{"compound": "bare Ru(0001)", "system": "Co(CO)3(NO) adsorbed, 1.01 nm² cell", "method": "r2SCAN+rVV10", "nearest-neighbor distance from the molecule's C to surface Ru [Å]": 2.04, "nearest-neighbor distance from the molecule's N to surface Ru [Å]": 2.03, "nearest-neighbor distance from the molecule's Co to surface Ru [Å]": 2.47, "maximum relative elongation of the molecule's Co–N bonds on adsorption [%]": 20, "total Bader charge of the adsorbed molecule [e]": -1.60}
{"compound": "amorphous MoO3 with 4.1 OH per nm² (a model of molybdenum's native oxide)", "system": "reaction O-H* + Hf(MeCp)2Me2 → O-Hf(MeCp)2Me* + CH4 (Hf(MeCp)2Me2 = dimethylbis(methylcyclopentadienyl)hafnium), 1.46 nm² cell", "method": "optB88-vdW//r2SCAN+rVV10", "remark": "r2SCAN+rVV10 missed its lab check on barriers; from a constrained structure, not a true saddle; one patch of a glass that a learned potential made", "activation energy from the adsorbed state [eV]": 0.41, "ΔE‡ relative to the separated reactants [eV]": -0.74}
{"compound": "TiN (100), bare", "system": "reaction Ru(tmm)(CO)3 → Ru(tmm)(CO)2* + CO* (Ru(tmm)(CO)3 = tricarbonyl(trimethylenemethane)ruthenium) at a full inhibitor layer of CF3C2H4SH (bound by CF3C2H4SH → C3H4SF3* + ½ H2; 5.6 per nm²), less one molecule per cell,, 1.78 nm² supercell, gas pressure 10 Pa", "method": "transition-state theory on rev-vdW-DF2//r2SCAN+rVV10", "remark": "not checked against measurements; a structure isn't fully relaxed; from a constrained structure, not a true saddle; with estimated vibrations", "log10 of the reactive sticking probability at 250 °C": -34.5}
{"compound": "clean (111) facet of Cu", "system": "reaction HfCl4 → HfCl3* + Cl* at a full inhibitor layer of phenylphosphonic acid (bound by PhPO3H2 → PC6H6O3* + ½ H2; 4.7 per nm²), less one molecule per cell,, 1.48 nm² supercell, gas pressure 10 Pa", "method": "transition-state theory on rev-vdW-DF2//r2SCAN+rVV10", "remark": "not checked against measurements; from a constrained structure, not a true saddle; the inhibitors move aside, over an unknown barrier; the rate leaves out the wait in a deeper state, so may be far too fast; the top may be a constrained point on the way into the layer; with estimated vibrations", "log10 of the rate constant from the adsorbed state in s⁻¹ at 250 °C": 7.5}
{"compound": "amorphous TiO2 with 4.1 OH per nm², carrying the product of O-H* + Ru(chd)(CO)3 → O-Ru(CO)3(chd·H)*", "system": "reaction Ru(CO)3(chd·H)* + H2 → RuH(CO)3(chd·H)* + H* (with that H on an atom that held the fragment), supercell area of 1.46 nm²", "method": "rev-vdW-DF2//r2SCAN+rVV10", "remark": "not checked against measurements; one patch of a glass that a learned potential made; the saddle may be that of another motion", "activation energy from the adsorbed state [eV]": 1.14, "ΔE‡ relative to the separated reactants [eV]": 1.04}
{"compound": "amorphous SiO2 surface bearing 4.1 OH groups per nm²", "system": "reaction O-H* + AlH3(NMe3) → O-AlH2(NMe3)* + H2 (AlH3(NMe3) = trihydrido(trimethylamine)aluminium) at a full inhibitor layer of (dimethylamino)trimethylsilane (bound by SiMe3(NMe2) + H* → SiC3H9* + C2H7N; 2.8 per nm²), less one molecule per cell,, 1.45 nm² supercell, gas pressure 10 Pa", "method": "transition-state theory on r2SCAN+rVV10", "remark": "not checked against measurements; one patch of a glass that a learned potential made; the slab has a lower form; with estimated vibrations", "log10 of the attempt frequency for reaction from the adsorbed state in s⁻¹ at 250 °C": 11.3, "log10 of the rate constant from the adsorbed state in s⁻¹ at 250 °C": 4.8}
{"compound": "aminated m-HfO2(001) slab carrying bridge-bonded NH2 (3.8 nm⁻²) and bridge-bonded OH (3.8 nm⁻²)", "system": "reaction N-H* + MoCl5 → N-MoCl4* + HCl, supercell area of 1.06 nm²", "method": "optB88-vdW//r2SCAN+rVV10", "remark": "not checked against measurements; other bonds change too; the slab has a lower form", "adsorbed-product state energy with respect to the isolated reactants [eV]": -2.16, "reaction energy between isolated reactants and isolated products [eV]": -1.58, "energy cost of desorbing the volatile by-product [eV]": 0.58}
{"compound": "clean (110) facet of W", "system": "full inhibitor layer of aniline (bound by aniline → C6H6N* + ½ H2), 1.48 nm² supercell, coverage of 2.7 molecules/nm²", "method": "r2SCAN+rVV10", "largest pinhole diameter after desorption of the least strongly bound molecule [Å]": 4.2, "θ_vdW": 0.90, "maximum opening diameter [Å]": 1.9, "average layer height above the surface, taken at the molecules' uppermost atoms [Å]": 3.5}
{"compound": "OH-terminated a-WO3 (4.1 OH/nm²) as a model for tungsten native oxide", "system": "HfCl4 adsorbed on a full inhibitor layer of 3-hexyne (bound by hexyne + H* → C6H11*; 2.7 per nm²), less one molecule per cell,, supercell area of 1.46 nm²", "method": "transition-state theory on rev-vdW-DF2//r2SCAN+rVV10", "remark": "not checked against measurements; one patch of a glass that a learned potential made; the adsorbed precursor has a lower state, perhaps behind a barrier; with estimated vibrations", "Arrhenius parameter Ea of molecular desorption at 250 °C [eV]": 0.66, "log10 of the rate coefficient for molecular desorption in s⁻¹ at 150 °C": 8.8, "log10 of the rate coefficient for molecular desorption in s⁻¹ at 250 °C": 10.3, "log10 of the rate coefficient for molecular desorption in s⁻¹ at 350 °C": 11.3}